Simulation summary

H2S on the unhydroxylated clean wz-ZnO(10-10) surface (coverage 0.75 per nm², reacted: split into SH (on Zn) and H (on O), 1 S-H bond opened) was studied in r2SCAN+rVV10, where its nonlocal dispersion component of E_ads equals -0.16 eV.